Simulation summary

Se1 Te1 Zr1 (C2/m, monoclinic), -1.6% uniaxial strain along [100] by HSE06 (remark: doubtful) → calculated minimum vertical band gap 0.468 eV
Cu2 I4 Ni1 (I-42m, tetragonal) by r2SCAN → magnetic moment per atom 0.00 μB/atom